Within GGA-PBE, AgAl2Cu (space group P2/m) (+2.4% biaxial strain in the (001) plane) is found to have a Fermi-surface average of vF of 9.230 10⁵ m/s, a strain-induced change in total energy of 5.957 meV per atom and a mean in-plane normal stress in the tension-positive convention of 2.449 GPa.
As2MgSi (space group R-3m) was studied in MACE-MPA-0 (machine-learned potential), where its G_Hill equals 38.93 GPa, its Young's modulus E in the Hill approximation equals 99.34 GPa, its elastic stiffness coefficient c11 equals 130.2 GPa, its elastic stiffness coefficient c12 equals 48.30 GPa, its elastic stiffness coefficient c13 equals 47.63 GPa and its elastic stiffness coefficient c33 equals 118.0 GPa.
Within revTPSS, CaIn2Si2 (space group P4mm) (+1% biaxial strain in the (001) plane) is found to have a theoretical electronic band gap of 0.00 eV.
Pb4As (space group I4/mmm) was studied in GGA-PBE, where its volume per atom equals 29.8 A^3/atom.
Within GGA-PBE, Ag3Cu3Sn2 (space group R-3m) is found to have a DOS within ~0.2 eV of EF of 0.246 states/eV per atom.
Within GGA-PBE, Zr2Nb2MoC5 (space group R-3m) is found to have a DOS within ~0.2 eV of EF of 0.335 states/eV per atom.
GaGe2ScTe5 (space group P3m1) (+1% biaxial strain in the (0001) plane) was studied in rVV10, where its strain perpendicular to the (0001) plane equals -1.400 %.
AlB3N4 (space group Pmm2) was studied in PBE0@PBE, where its theoretical minimum vertical band gap equals 4.991 eV.
N3Nb2V (space group C2/m) (+1% biaxial strain in the (001) plane) was studied in PET-OMat-S (machine-learned potential), where its volume per atom equals 10.3 A^3/atom.
AlGa2InS6 (space group R3) (+3% uniaxial strain along [11-20]) was studied in GW (G0W0@PBEsol), where its theoretical electronic band gap equals 1.82 eV.
Within GGA-PBEsol, SnC (space group P63mc) is found to have a ΔHf of 0.75 eV atom⁻¹.
TaWAl (space group P-6m2) was studied in r²SCAN (remark: doubtful: the cell is unstable against strain in DFT), where its elastic stiffness coefficient c11 equals 369.2 GPa, its elastic stiffness coefficient c12 equals 176.7 GPa, its elastic stiffness coefficient c13 equals 40.69 GPa, its elastic stiffness coefficient c33 equals 455.9 GPa and its elastic stiffness coefficient c44 equals -58.93 GPa.